First-principles data

Calculations on CuInGeSe4 (I-4) with HSE06 yield a calculated smallest direct gap of 1.74 eV and a calculated electronic band gap E_g with SOC included of 1.63 eV. When CuInGeSe4 (tetragonal) is measured, the band gap is 1.26 eV.